Sr5Te3SSe in Cm by HSE06 hybrid DFT (remark: without LO-TO splitting) → top optical phonon 186 cm⁻¹
ZnAgCu₂ in P4/mmm by HSE06 hybrid DFT (remark: without LO-TO splitting) → top optical phonon 193 cm⁻¹
Ga₃B₂As₅ in R3m by SevenNet-l3i5 (machine-learned potential) (remark: without LO-TO splitting) → top optical phonon 653 cm⁻¹
SrPt2Hg3 in P6/mmm, +3.38% shear strain between [0001] and [11-20] by GGA-PBEsol (remark: without LO-TO splitting) → top optical phonon 177 cm⁻¹